- CrMgSr2O6 in I4/m: PBEsol (remark: doubtful) direction-averaged hole mass m_h (harmonic mean) 1.665 m_e, modulus of rigidity (Hill average) 62.57 GPa, VRH Young's modulus 163.9 GPa, ν_VRH 0.310, v_L (polycrystal) 6.688 km s⁻¹, polycrystalline shear wave velocity 3.510 km s⁻¹
- Ta2Se in P4/nmm, +2.4% uniaxial strain along [100]: r2SCAN+D3(BJ) lowest zone-center optical phonon frequency (negative if imaginary) 44.34 1/cm
- Al6Cu2RhPt3 in I4mm: r²SCAN mean atomic volume 13.8 Å³/atom
- AgCsTe in P-6m2: HSE06 calculated bandgap 1.33 eV
- Y2SSe2 in C2/m: PBEsol mean atomic volume 26.7 Å³/atom
- Al6GaAs5P2 in R3m: GFN1-xTB (tight binding) mean atomic volume 21.8 Å³/atom
- SnGe5 in P3m1, at 1.5 GPa: HSE06 calculated bandgap 0.00 eV
- La2RuC in Immm: mBEEF (remark: doubtful: it includes the strain energy of another functional's geometry) heat of formation -0.27 eV/atom
- AlCu2Ru in F-43m: HSE12s (remark: without LO-TO splitting) maximum zone-center phonon frequency (no LO-TO splitting) 306 1/cm
- AgCuZnAl in P4mm: HISS+SOC calculated bandgap 0.00 eV
- RhRuSr2Ge2 in P-4m2: revTPSS near-Fermi-level density of states (DOS, window half-width ≈ 0.2 eV) 0.579 states/eV per atom
- SrCsSb in P4/nmm: PBEsol mean atomic volume 46.3 Å³/atom
- AlGa3N2P2 in P3m1, +0.75% uniaxial strain along [11-20]: PBEsol (remark: doubtful) ρ(300 K) 53.8 μΩ·cm
- HfNb3CN3 in I4mm: r²SCAN mass density 9.555 g/cm3, ⟨d_NN⟩ 2.211 angstrom, a 4.448 angstrom, cell parameter along the c axis 8.982 angstrom, mean bond length between the Nb site and its 6 nearest neighbours 2.233 angstrom
- Cs2TaSBr5 in I4mm: rev-vdW-DF2 mean atomic volume 34.1 Å³/atom
- InYBr6 in C2: LDA formation energy referenced to the C2/m phases of InBr3 and YBr3 14.54 meV atom⁻¹, modulus of rigidity (Hill average) 7.60 GPa, VRH Young's modulus 19.48 GPa, largest normal-mode wavenumber at the simulation cell's Brillouin-zone center 219.5 1/cm, ν_VRH 0.282
- Zn4Mg2S2TeSe3 in C2: r²SCAN static ε_r 8.6
- As2SSe2 in R-3m, -3% biaxial strain in the (0001) plane: B1WC calculated bandgap 1.22 eV; vs measured: unstrained As2SSe2 (amorphous): optical gap = 1.94 eV
- Al5ScN6 in P31m: LDA mean atomic volume 10.8 Å³/atom
- ScTiZn4Al2 in P4/mmm: PBEsol net magnetization 0.05 μ_B/atom
- RhBaPO6 in P312: HISS direction-averaged hole mass m_h (harmonic mean) 1.387 m_e, maximum local spin moment 1.086 μB
- In2AgS3I in Cm: TASK calculated bandgap 1.89 eV
- SnZnAgCuS4 in I-4: PET-MAD-S 1.6 (machine-learned potential) mean atomic volume 21.4 Å³/atom
- LuYGe2O7 in C2: DD-r2SCANH (remark: doubtful: the cells may differ in a second way, such as a distortion that only some of them made, so their differences needn't come from the stated change) calculated bandgap 7.34 eV